Computed values

compound & theory & remark & result \\
\hline
KMgF3 (100) [Pm-3m] on top of Bi2TeO6 (010) [Cmce] & r²SCAN+rVV10 & - & work of separation 1.06 J/m²; shortest distance across 2.06 Å; interface dipole -0.881 eV \\
Pd2Si (10-10) [P-62m] on top of BN (110) [F-43m] & r²SCAN+rVV10 & this method failed a lab check: work of separation & work of separation 1.14 J/m² \\
Pt (001) on a La2O3 (0001) (A-type sesquioxide structure) substrate & r²SCAN+rVV10 & this method failed a lab check: a work of adhesion's change between two substrates & work of separation 1.41 J/m²; work of adhesion (at most twice the metal's surface energy) 1.41 J/m²; contact angle 116 degrees \\
BaSnF6 (11-20) [R-3] on top of CuAlS2 (101) [I-42d] & r²SCAN+rVV10 & - & work of separation 0.739 J/m²; shortest distance across 1.70 Å; interface dipole -1.74 eV \\
CsBr (110) [Pm-3m] on top of Cs2O (0001) [R-3m] & r²SCAN+rVV10 & - & work of separation 0.187 J/m²; shortest distance across 3.77 Å; interface dipole -0.0434 eV \\
Ar (111) [Fm-3m] on top of GeSb2Te4 (0001) [R-3m] & r²SCAN+rVV10 & - & work of separation 0.121 J/m²; shortest distance across 3.94 Å; interface dipole -0.0772 eV \\
YScO3 (100) [Pnma] on top of ZnS (110) [F-43m] & r²SCAN+rVV10 & - & work of separation 1.22 J/m²; shortest distance across 1.99 Å; interface dipole -1.16 eV \\
MoTe2 (0001) [P63/mmc] on top of MoO3 (100) [Pnma] & r²SCAN+rVV10 & - & work of separation 0.250 J/m²; shortest distance across 3.23 Å; interface dipole -1.63 eV \\